{"formula": "Ca1 Cs2 S4 Th1", "sg": "P2/m", "xc": "r2SCAN+rVV10", "centroid of the occupied S 3p PDOS (E_VBM = 0) [eV]": -1.23}
{"formula": "Hg2 I6 Rb1 U1", "sg": "R-3", "xc": "r2SCAN+U", "centroid of the occupied U 5f PDOS (E_VBM = 0) [eV]": -1.02, "occupation n_5p per I atom": 5.2, "centroid of the occupied I 5p PDOS (E_VBM = 0) [eV]": -1.34}
{"formula": "Ag1 Cs2 Nb1 S4", "sg": "Fddd", "xc": "r2SCAN+rVV10", "centroid of the occupied S 3p PDOS (E_VBM = 0) [eV]": -1.90}
{"formula": "Al5 As3 S3", "sg": "Pmm2", "xc": "r²SCAN", "centroid of the occupied S 3p PDOS (E_VBM = 0) [eV]": -3.01}
{"formula": "Bi1 Ga2 P1", "sg": "I-42d", "xc": "r2SCAN+rVV10", "centroid of the occupied Bi 6p PDOS (E_VBM = 0) [eV]": -2.62, "occupation n_3p per P atom": 3.7, "centroid of the occupied P 3p PDOS (E_VBM = 0) [eV]": -3.88}
{"formula": "Cd1 Cs1 Lu1 Te3", "sg": "Cmcm", "xc": "r2SCAN+rVV10", "centroid of the occupied Cd 4d PDOS (E_VBM = 0) [eV]": -8.62, "occupation n_5s per Te atom": 1.8, "centroid of the occupied Te 5s PDOS (E_VBM = 0) [eV]": -10.61, "occupation n_5p per Te atom": 4.9, "centroid of the occupied Te 5p PDOS (E_VBM = 0) [eV]": -1.95}
{"formula": "Cs2 Se1 Sn1 Te2", "sg": "C2/m", "xc": "r2SCAN+rVV10", "centroid of the occupied Te 5s PDOS (E_VBM = 0) [eV]": -9.71, "occupation n_5p per Te atom": 4.8, "centroid of the occupied Te 5p PDOS (E_VBM = 0) [eV]": -0.83, "occupation n_4p per Se atom": 4.7, "centroid of the occupied Se 4p PDOS (E_VBM = 0) [eV]": -2.04}
{"formula": "I7 K3 Te1", "sg": "Cm", "xc": "r2SCAN+rVV10", "centroid of the occupied I 5p PDOS (E_VBM = 0) [eV]": -1.28}
{"formula": "Br8 Ce1 Cs3 Li2", "sg": "P-3m1", "xc": "r2SCAN+U", "centroid of the occupied Br 4p PDOS (E_VBM = 0) [eV]": -1.96}
{"formula": "RbAcVS4", "sg": "P21/m", "xc": "r2SCAN+rVV10", "centroid of the occupied V 3d PDOS (E_VBM = 0) [eV]": -3.13, "occupation n_3p per S atom": 4.7, "centroid of the occupied S 3p PDOS (E_VBM = 0) [eV]": -3.23}
{"formula": "K1 S1 Tl1", "sg": "P21/m", "xc": "r2SCAN+rVV10", "centroid of the occupied S 3p PDOS (E_VBM = 0) [eV]": -1.65}
{"formula": "Na2CaSnAs2", "sg": "Pmc21", "xc": "r2SCAN+rVV10", "centroid of the occupied As 4p PDOS (E_VBM = 0) [eV]": -2.08}
{"formula": "As2 Rb3 Sc1", "sg": "Ibam", "xc": "r2SCAN+rVV10", "centroid of the occupied As 4p PDOS (E_VBM = 0) [eV]": -1.15}
{"formula": "H2 Pb1 S2", "sg": "Pm", "xc": "r²SCAN", "centroid of the occupied S 3p PDOS (E_VBM = 0) [eV]": -2.46}
{"formula": "cubic CsSnI3", "xc": "r2SCAN+rVV10", "centroid of the occupied I 5p PDOS (E_VBM = 0) [eV]": -3.26}
{"formula": "Ga1 Mn1 Se3", "sg": "C2/m", "xc": "r2SCAN+rVV10", "centroid of the occupied Se 4p PDOS (E_VBM = 0) [eV]": -2.82}
{"formula": "chalcostibite CuSbS2", "sg": "Pnma", "xc": "r2SCAN+rVV10", "centroid of the occupied S 3p PDOS (E_VBM = 0) [eV]": -3.95}
{"formula": "Ag2In2Te3S", "sg": "C2", "xc": "r2SCAN+rVV10", "centroid of the occupied Te 5s PDOS (E_VBM = 0) [eV]": -11.14, "occupation n_5p per Te atom": 4.5, "centroid of the occupied Te 5p PDOS (E_VBM = 0) [eV]": -2.52, "occupation n_3p per S atom": 4.8, "centroid of the occupied S 3p PDOS (E_VBM = 0) [eV]": -3.44}
{"formula": "Bi2 Cd1 Se4", "sg": "C2/m", "xc": "r2SCAN+rVV10", "centroid of the occupied Se 4p PDOS (E_VBM = 0) [eV]": -2.17}
{"formula": "Tl3AcSc2Se6", "sg": "C2/m", "xc": "r2SCAN+rVV10", "centroid of the occupied Ac 5f PDOS (E_VBM = 0) [eV]": -2.65, "occupation n_4p per Se atom": 4.7, "centroid of the occupied Se 4p PDOS (E_VBM = 0) [eV]": -2.70}
{"formula": "Br2 I4 Tc1 Tl2", "sg": "C2/m", "xc": "r2SCAN+rVV10", "centroid of the occupied I 5p PDOS (E_VBM = 0) [eV]": -1.69, "occupation n_4p per Br atom": 5.3, "centroid of the occupied Br 4p PDOS (E_VBM = 0) [eV]": -2.27}
{"formula": "Ag1 Br4 Ce1 I1", "sg": "C2/m", "xc": "r2SCAN+rVV10", "centroid of the occupied I 5p PDOS (E_VBM = 0) [eV]": -1.30, "occupation n_4p per Br atom": 5.3, "centroid of the occupied Br 4p PDOS (E_VBM = 0) [eV]": -1.85}
{"formula": "Rb6PuI8", "sg": "R-3", "xc": "r2SCAN+U", "centroid of the occupied I 5p PDOS (E_VBM = 0) [eV]": -3.88}
{"formula": "KBeInI4", "sg": "P21/m", "xc": "r2SCAN+rVV10", "centroid of the occupied I 5p PDOS (E_VBM = 0) [eV]": -1.63}
{"formula": "Br5 Cs2 Tl1", "sg": "Pnma", "xc": "r2SCAN+rVV10", "centroid of the occupied Br 4p PDOS (E_VBM = 0) [eV]": -1.30}
{"formula": "Br6 Ce1 I2", "sg": "C2/c", "xc": "r2SCAN+rVV10", "centroid of the occupied Br 4p PDOS (E_VBM = 0) [eV]": -2.36}
{"formula": "Ag1 Cl6 Li2 Tl1", "sg": "R3", "xc": "r²SCAN", "centroid of the occupied Cl 3p PDOS (E_VBM = 0) [eV]": -2.32}
{"formula": "Cl2 Cs2 I4 U1", "sg": "C2/m", "xc": "r2SCAN+U", "centroid of the occupied I 5p PDOS (E_VBM = 0) [eV]": -1.30, "occupation n_3p per Cl atom": 5.4, "centroid of the occupied Cl 3p PDOS (E_VBM = 0) [eV]": -2.74}
{"formula": "Cs1 I6 Na1 Th1", "sg": "P-31c", "xc": "r2SCAN+rVV10", "centroid of the occupied I 5p PDOS (E_VBM = 0) [eV]": -0.89}
{"formula": "Au2 Cs1 P1 Se4", "sg": "I222", "xc": "r2SCAN+rVV10", "centroid of the occupied Se 4p PDOS (E_VBM = 0) [eV]": -2.81}
{"formula": "Ga1 Ir1 S3", "sg": "P21/m", "xc": "r2SCAN+rVV10", "centroid of the occupied S 3p PDOS (E_VBM = 0) [eV]": -3.88}
{"formula": "CsTl4Br5", "sg": "Immm", "xc": "r2SCAN+rVV10", "centroid of the occupied Br 4p PDOS (E_VBM = 0) [eV]": -1.75}